First-principles data

- Zn2HgSe2Te (space group Cm): LDA (remark: without LO-TO splitting) highest zone-center phonon 218 cm⁻¹
- Y3CoAl3Si2 (space group #189): GGA-PBEsol (remark: without LO-TO splitting) highest zone-center phonon 345 cm⁻¹
- ZrSSe (space group #11), -1.5% isotropic strain within the (100) plane: r2SCAN+D3(BJ) (remark: without LO-TO splitting) highest zone-center phonon 326 cm⁻¹
- In2Sb2S3Se3 (space group R3m), +1% biaxial strain in the (0001) plane: r2SCAN+D3(BJ) (remark: without LO-TO splitting) highest zone-center phonon 271 cm⁻¹
- Sn3Si6C (space group #44), +1% isotropic strain within the (001) plane: r²SCAN (remark: without LO-TO splitting) highest zone-center phonon 478 cm⁻¹
- CrB-type ScSi (space group #63), pressurized to 5 GPa: r²SCAN (remark: without LO-TO splitting) highest zone-center phonon 422 cm⁻¹
- Y2Pt3PdZn2 (space group #156): PET-OMAD-S (machine-learned potential) (remark: without LO-TO splitting) highest zone-center phonon 195 cm⁻¹
- RuCo3 (space group R-3m): GGA-PBEsol (remark: without LO-TO splitting) highest zone-center phonon 266 cm⁻¹
- MgAg2SnSe4 (space group I-42m), +1% biaxial strain in the (100) plane, other dimensions held: SevenNet-l3i5+D3(BJ) (machine-learned potential) (remark: without LO-TO splitting) highest zone-center phonon 270 cm⁻¹
- AgMgCuS2 (space group #49), pressurized to 1.5 GPa: GGA-PBEsol (remark: without LO-TO splitting) highest zone-center phonon 387 cm⁻¹
- Ta2Nb3Mn (space group #166): MACE-MPA-0 (machine-learned potential) (remark: without LO-TO splitting) highest zone-center phonon 304 cm⁻¹
- D019 YMg3 (space group P63/mmc): PET-OMAD-S (machine-learned potential) (remark: without LO-TO splitting) highest zone-center phonon 244 cm⁻¹